Computed values

1. uncovered (110) face of tungsten, surface W atom (bonded to 10 W, and to C of the adsorbate; 0.1 Å above the adsorbate-free surface's top heavy atom; one of 2 alike) beside intact adsorbed 3-hexyne, adsorbed at a surface density of 0.88 × 10¹⁴ per cm²: PBEsol ΔSCF on r2SCAN+rVV10 geometries (remark: its lab check passed, but had no case like this) Fermi-referenced W 4f7/2 XPS binding energy calibrated to a single measured peak 31.34 eV, W 4f7/2 core-level shift with respect to the substrate line -0.05 eV